a learned potential, on a structure that the potential relaxed and DFT didn't run on NaFeO3 [Pm-3m, #221] finished: volume by a learned potential, on a structure that it relaxed and DFT didn't = 10.48 Å³ per atom, formation energy by a learned potential, on a structure that it relaxed and DFT didn't = -1.213 eV per atom, energy above rivals by a learned potential, on a structure that it relaxed and DFT didn't = 270 meV per atom
r2SCAN+U run on PbNiPdF6 [P21, #4] finished: lead of parallel spins over the best other order = -117 meV per magnetic atom
a Pourbaix diagram run on Pt3Te2Se4 [C2/m, #12] finished: share of its atoms other than O and H that dissolve or leave as gas at pH 1 and 0.8 V = 67 %, volume of the solids with oxygen that it turns into at pH 1 and 0.8 V, over its own = 0.0, driving force to decompose in water at pH 1 and 0.8 V = 0.33 eV per atom
r²SCAN run on BaAu2H8 [I4/mmm, #139] finished: density = 5.41 g/cm³, cohesive energy = 2.57 eV/atom
r²SCAN run on Ba2BiF [P4/nmm, #129] finished: energy of formation = -2.31 eV/atom
r²SCAN run on Pd2InTe3 [R-3m, #166] finished: density = 7.02 g/cm³, energy above competing phases = 56 meV/atom, cohesive energy = 3.26 eV/atom, states at Fermi level = 0.019 per eV per atom
r2SCAN+rVV10 run on AgFeCrF7 [Cmc21] finished: volume = 13.4 Å³/atom
r²SCAN run on LiFe6Ge4 [R-3m] finished: largest atomic moment = 2.58 μB, magnetisation = 0.00 T, size of the spin polarisation at Fermi level = 0.0 %, lead of parallel spins over the best other order = -30 meV per magnetic atom
r²SCAN run on HfTiO4 [P2/c] finished: net moment = 0.00 μB/atom
r²SCAN run on EuAcO2Se [P3m1, #156] finished: net moment = 1.20 μB/atom
r²SCAN run on KNi5As3 [Cmcm, #63] finished: volume = 15.0 Å³/atom
r2SCAN+U run on Rb2FeCl6 [Fm-3m] finished: largest atomic moment = 3.78 μB, magnetisation = 0.19 T, size of the spin polarisation at Fermi level = 99 %, lead of parallel spins over the best other order = 12 meV per magnetic atom